Calculated properties

Within r²SCAN+rVV10//rev-vdW-DF2, the decomposition of adsorbed cyclo[CH(O)CHCH2CH2CHCH] to adsorbed 1,3-cyclohexadiene and adsorbed O on Ir(111) (chd: 1,3-cyclohexadiene) (remark: not checked against measurements) is found to have a reaction energy (each species adsorbed separately) of -0.56 eV.
The reaction O-H* + HfCp2Cl2 → O-Hf(C5H5)2Cl* + HCl (HfCp2Cl2 = dichlorobis(cyclopentadienyl)hafnium) on SiOCH model surface of methylated a-SiO2 (2.8 Si-CH3/nm², 1.4 OH/nm²) (1.45 nm² cell) was studied in rev-vdW-DF2//r²SCAN+rVV10 (remark: not checked against measurements; one patch of a glass that a learned potential made; the slab may have a lower form), where its reaction energy (from the separated reactants to the adsorbed products) equals -0.49 eV, its reaction energy (from the separated reactants to the separated products) equals -0.09 eV, its reaction energy (from the separated reactants to the separated products, with the surface annealed) equals -0.24 eV and its desorption energy of the gaseous product equals 0.40 eV.
The reaction RuO4 → RuO3* + O* at a full inhibitor layer of pyridine (bound by pyridine → pyridine*; 2.5 per nm²), less one molecule per cell, on clean Ru(0001) (1.57 nm² cell) was studied in r²SCAN+rVV10 (remark: not checked against measurements), where its reaction energy (from the separated reactants to the adsorbed products) equals -5.70 eV.
Within optB88-vdW//r²SCAN+rVV10, the reaction O-[C4H12NSi]* + MoF6 → O-MoF5* + [C4H12NSi]F at a full inhibitor layer of bis(dimethylamino)dimethylsilane (bound by SiMe2(NMe2)2 + H* → SiC4H12N* + C2H7N; 1.8 per nm²) on a-Al2O3 slab with 7.2 surface OH per nm² (1.11 nm² cell) (remark: not checked against measurements; one patch of a glass that a learned potential made; the slab has a lower form) is found to have a reaction energy (from the separated reactants to the adsorbed products) of -1.44 eV and a reaction energy (from the separated reactants to the separated products) of -0.53 eV.
The reaction HfCp2Cl2 → Hf(C5H5)2Cl* + Cl* (HfCp2Cl2 = dichlorobis(cyclopentadienyl)hafnium) on m-ZrO2(-111) hydroxylated with 4.5 bridging OH nm⁻² (1.33 nm² cell) was studied in optB88-vdW//r²SCAN+rVV10 (remark: not checked against measurements), where its reaction energy (from the separated reactants to the adsorbed products, with the surface annealed) equals -1.90 eV.
The reaction Ta(NtBu)(NMe2)3 → C10H26N4Ta* + H* (by C-H scission; Ta(NtBu)(NMe2)3 = (tert-butylimido)tris(dimethylamido)tantalum) on bare Mo(110) (1.12 nm² cell) was studied in r²SCAN+rVV10 (remark: not checked against measurements), where its reaction energy (from the separated reactants to the adsorbed products, with the surface annealed) equals -4.94 eV.
Within r²SCAN+rVV10, the reaction [C2H5O]* + MoCl5 → Cl* + [C2H5O]MoCl4* at a full inhibitor layer of ethanol (bound by EtOH → C2H5O* + ½ H2; 6.7 per nm²), less one molecule per cell, on bare W(110) (1.48 nm² cell) (remark: not checked against measurements; the reference layer relaxed to a lower form; the separated products may be too high) is found to have a reaction energy (from the separated reactants to the separated products) of -0.53 eV.
Within ωB97M-V//r²SCAN+rVV10, the reaction SiMe2(NMe2)2 → SiC6H18N2(H)* (in which the surface's O-H bond parts, with what it took from the surface in brackets; SiMe2(NMe2)2 = bis(dimethylamino)dimethylsilane) on a-Ta2O5 slab with 4.7 surface OH per nm² (1.27 nm² cell) (remark: not checked against measurements; one patch of a glass that a learned potential made; the slab has a lower form) is found to have a reaction energy (from the separated reactants to the adsorbed products) of -1.63 eV.
Within r²SCAN+rVV10, the reaction Si-O + H2O → Si-OH + H-O of one molecule with one Si-O bond in amorphous Si4O5N2 (at one 1.62 Å bond picked as typical, with the attacked Si bonded to 4 O, and the leaving O to 2 Si at an angle of 128° to the bond) (remark: this method missed its lab check on reaction energies; a learned potential made the glass; other bonds change too) is found to have a reaction energy (from the free gas and the empty glass, negative if favourable) of 0.51 eV.
Within RPBE//rev-vdW-DF2, the reaction Ni(CH3CH(CH2)CH3)Cl* → Ni(CH3C(CH2)CH3)Cl* + H* on Al/Ni-terminated NiAl(110) (remark: this method puts whole depositions too far uphill) is found to have a reaction energy (each species adsorbed separately) of -0.33 eV.
Within RPBE//r²SCAN+rVV10, the reaction EtOH → C2H5O* + H* (by C-H scission, on the surface's metal atoms; EtOH = ethanol) on bare TiN(100) slab (1.16 nm² cell) (remark: not checked against measurements) is found to have a reaction energy (from the separated reactants to the adsorbed products) of 0.90 eV.
The reaction P-O + HCl → P-Cl + H-O of one molecule with one P-O bond in glassy phosphosilicate network of composition Si32P4O74 with 0.125 P atoms per Si (at one 1.6 Å bond picked for a low transition state, with the attacked P bonded to 4 O, and the leaving O to 2 P at an angle of 133° to the bond) was studied in r²SCAN+rVV10 (remark: this method missed its lab check on reaction energies; the glass is a bond-switching model), where its reaction energy (from the free gas and the empty glass, negative if favourable) equals 0.75 eV.
Within optB88-vdW//r²SCAN+rVV10, the reaction Hf(OtBu)4 → Hf(OtBu)3* + OtBu* (Hf(OtBu)4 = tetrakis(tert-butoxo)hafnium) at a full inhibitor layer of ethanol (bound by EtOH → C2H5O* + ½ H2; 4.7 per nm²), less one molecule per cell, on bare Cu(111) (1.48 nm² cell) (remark: not checked against measurements; a product has no bond to the surface, and might desorb; includes a rearrangement of the surface; the inhibitors move aside, over an unknown barrier) is found to have a reaction energy (from the separated reactants to the adsorbed products) of -1.32 eV.
The reaction BuSH → SBu* + H* (by S-H scission, opening one of the surface's Si-Si bonds; BuSH = butanethiol) on Si(100)-(2×1), with one NH2 and one H on each dimer, and every NH2 on the same side of the row (1.18 nm² cell) was studied in rev-vdW-DF2//r²SCAN+rVV10 (remark: not checked against measurements), where its reaction energy (from the separated reactants to the adsorbed products) equals -0.78 eV.
Within r²SCAN+rVV10//rev-vdW-DF2, the reaction cyclo[CH2CHCHCHCHCH]* → C6H6* + H* on Al-terminated RuAl(100) (remark: not checked against measurements) is found to have a reaction energy (each species adsorbed separately) of -0.02 eV.
SiN* + * → N* + Si* on Rh(111), with * a surface site was studied in optB88-vdW//rev-vdW-DF2 (remark: not checked against measurements), where its reaction energy (each species adsorbed separately) equals -0.49 eV.